a free-standing (011) film of 8 cation layers cut from polar orthorhombic (Pca21) Hf0.5Zr0.5O2, polar axis c, Hf and Zr in alternate planes, 1×2 cell, with 1 × (O²⁻ added on the positive face and O²⁻ taken off on the negative face) per 75 Å² cell by r²SCAN+rVV10 (remark: not checked against measurements) => effective coordination number in cation layer 1 (counted from the polarization's positive face) 5.2, effective coordination number in cation layer 2 (counted from the polarization's positive face) 6.7, effective coordination number in cation layer 3 (counted from the polarization's positive face) 6.9, effective coordination number in cation layer 4 (counted from the polarization's positive face) 6.8, effective coordination number in cation layer 5 (counted from the polarization's positive face) 6.8, effective coordination number in cation layer 6 (counted from the polarization's positive face) 6.6
freestanding (100)-oriented tetragonal HfO$_2$ (P42/nmc) thin film with a thickness of 10 cation layers, indexed with a = 3.6 Å, b = 3.6 Å, c = 5.2 Å, no adsorbates by r²SCAN+rVV10 (remark: not checked against measurements; it may have no barrier to the lower form; only metastable) => effective coordination number in cation layer 1 (counted from the surface, mean of both faces) 5.7, effective coordination number in cation layer 2 (counted from the surface, mean of both faces) 6.3, effective coordination number in cation layer 3 (counted from the surface, mean of both faces) 7.1, effective coordination number in cation layer 4 (counted from the surface, mean of both faces) 6.7, effective coordination number in cation layer 5 (counted from the surface, mean of both faces) 6.9